Task: estimate the HISS result for a Si dangling bond (backed by three Si) near the interface of HfO2 on Si(001) (0.6 Å into the Si from interface 1, the upper (001) face of Si against HfO2, total charge -1, reaction: Si-H + H in a bond of the channel → bare Si + H2) (remark: one path at one site in one model; the products have a lower arrangement; the same calculation in HSE06 missed its lab check).
Answer: energy of the final state relative to the neutral dangling bond alone, H2 in the gas and an electron at the conduction edge of Si 0.28 eV